Simulation summary

crystal, case, theory, remark, reaction energy at infinite separation of both reactants and products [eV], "most favorable ΔE_r among the sites examined, with reactants and products both at infinite separation [eV]"
α-cristobalite SiO₂(101) with 4.9 single Si-OH groups per nm², "etch step (*O)2(*S)SiF + HF(g) + NH3(g) → (*O)(*S)SiF2 + *OH + NH3(g) (HF breaking the Si-O back bond, with NH3 as the proton's relay; S in place of one of the site's O neighbours), 1.63 nm^2 surface supercell", rev-vdW-DF2//r²SCAN+rVV10, not checked against measurements, 0.12, -0.26